Within ωB97X-D3(BJ), the reactant adduct Hf(N(CH3)2)4···OH of the gas-phase abstraction leading to Hf(CH3NCH2)(N(CH3)2)3 + H2O (doublet state) is found to have a relative entropy at 298 K and 1 bar (vs. separated reactants) of -140.6 J/(mol K), a length of the additional Hf-O bond between the two reactants of 2.00 angstrom, a Mayer bond order for the additional inter-reactant Hf-O bond of 1.05, a sum of Hirshfeld charges on the atoms of the first reactant of 0.26 e and a net spin population on the first reactant fragment of 1.00.
Within ωB97X-D3(BJ), the post-reaction complex of the gas-phase protolysis Mo(N(CH3)2)4 + N2H4 → Mo(N(CH3)2)3(NH2NH) + HN(CH3)2 (2S+1 = 1) is found to have a relative entropy at 298 K and 1 bar (vs. separated reactants) of -172.6 J/(mol K) and a sum of Hirshfeld charges on the atoms of the first reactant of 0.08 e.
Within ωB97X-D3(BJ), the product complex of the gas-phase silylation W((CH3)3CN)2(N(CH3)2)2 + SiH4 → W((CH3)3CN)2(N(CH3)2)(SiH3) + HN(CH3)2 (singlet) is found to have a relative entropy at 298 K and 1 bar (vs. separated reactants) of -169.6 J/(mol K) and a sum of Hirshfeld charges on the atoms of the first reactant of 0.06 e.
the post-reactive complex for SiH2Br2 + AlH3 → SiH3Br + AlH2Br (ligand exchange, gas phase) (2S+1 = 1) was studied in ωB97X-D3(BJ), where its relative entropy at 298 K and 1 bar (vs. separated reactants) equals -128.1 J/(mol K), its length of the additional Br-Al bond between the two reactants equals 2.62 angstrom, its Mayer bond order for the additional inter-reactant Br-Al bond equals 0.39 and its sum of Hirshfeld charges on the atoms of the first reactant equals 0.06 e.
the post-reactive complex for MoCl4 + GeH4 → MoHCl3 + GeH3Cl (ligand exchange, gas phase) (on the triplet surface) was studied in ωB97X-D3(BJ), where its relative entropy at 298 K and 1 bar (vs. separated reactants) equals -119.7 J/(mol K), its sum of Hirshfeld charges on the atoms of the first reactant equals -0.15 e and its net spin population on the first reactant fragment equals 1.99.
Within ωB97X-D3(BJ), an intermediate of the gas-phase ligand exchange Rh(EtCp)(CO)2 + Al(CH3)3 → Rh(CH3)(CO)2 + Al(EtCp)(CH3)2 (singlet, with both the old and the new bonds) is found to have a relative entropy at 298 K and 1 bar (vs. separated reactants) of -199.3 J/(mol K), a length of the additional Rh-Al bond between the two reactants of 2.67 angstrom, a Mayer bond order for the additional inter-reactant Rh-Al bond of 0.22 and a sum of Hirshfeld charges on the atoms of the first reactant of 0.16 e.
Within ωB97X-D3(BJ), the reactant complex of the gas-phase protolysis Ti(CH3CH(CH3)O)4 + HCl → Ti(CH3CH(CH3)O)3Cl + CH3CH(CH3)OH (2S+1 = 1) is found to have a relative entropy at 298 K and 1 bar (vs. separated reactants) of -143.0 J/(mol K) and a sum of Hirshfeld charges on the atoms of the first reactant of 0.10 e.
the reactant adduct in the vapor-phase ligand-exchange step W(CH3)6 + AlCl3 → W(CH3)5Cl + Al(CH3)Cl2 (2S+1 = 1) was studied in ωB97X-D3(BJ), where its relative entropy at 298 K and 1 bar (vs. separated reactants) equals -156.7 J/(mol K) and its sum of Hirshfeld charges on the atoms of the first reactant equals 0.32 e.
the WCl5···SiHCl reactant complex on the gas-phase insertion pathway to W(SiHCl2)Cl4 (doublet state) was studied in ωB97X-D3(BJ), where its relative entropy at 298 K and 1 bar (vs. separated reactants) equals -163.1 J/(mol K), its length of the additional W-H bond between the two reactants equals 1.82 angstrom, its Mayer bond order for the additional inter-reactant W-H bond equals 0.50, its sum of Hirshfeld charges on the atoms of the first reactant equals 0.00 e and its net spin population on the first reactant fragment equals 1.01.
Within ωB97X-D3(BJ), the product complex of the gas-phase ligand exchange InCl3 + BBr3 → InBrCl2 + BBr2Cl (singlet) is found to have a relative entropy at 298 K and 1 bar (vs. separated reactants) of -143.4 J/(mol K), a length of the additional In-Br bond between the two reactants of 2.83 angstrom, a Mayer bond order for the additional inter-reactant In-Br bond of 0.29 and a sum of Hirshfeld charges on the atoms of the first reactant of -0.02 e.
Within ωB97X-D3(BJ), an intermediate of the gas-phase ligand exchange Ti(CH3)Cl3 + Al(C2H5)3 → Ti(C2H5)(CH3)Cl2 + Al(C2H5)2Cl (singlet, with both the old and the new bonds) is found to have a relative entropy at 298 K and 1 bar (vs. separated reactants) of -204.3 J/(mol K), a length of the additional Ti-Al bond between the two reactants of 2.64 angstrom, a Mayer bond order for the additional inter-reactant Ti-Al bond of 0.21, a length of the additional Ti-C bond between the two reactants of 2.62 angstrom, a Mayer bond order for the additional inter-reactant Ti-C bond of 0.33 and a sum of Hirshfeld charges on the atoms of the first reactant of -0.12 e.
an intermediate of the gas-phase ligand exchange MoO2F2 + Al(N(CH3)2)3 → MoO2(N(CH3)2)F + Al(N(CH3)2)2F (singlet state, after bond formation but before bond cleavage) was studied in ωB97X-D3(BJ), where its relative entropy at 298 K and 1 bar (vs. separated reactants) equals -184.9 J/(mol K) and its sum of Hirshfeld charges on the atoms of the first reactant equals -0.13 e.